First-principles data

Formula	Case	Method	Remark	Activation barrier relative to the adsorbed state [eV]	Relative energy of the transition state (zero = separated reactants) [eV]	Overall energy barrier (largest rise from any state to a later one) [eV]
bare α-quartz SiO2(0001), closed by siloxane bridges	reaction Sn(NMe2)4 → Sn(NMe2)3* + NMe2* (dissociative adsorption), 1.44 nm² cell	r²SCAN+rVV10	this method missed its lab check on barriers; may be largely strain	3.42	2.76	3.42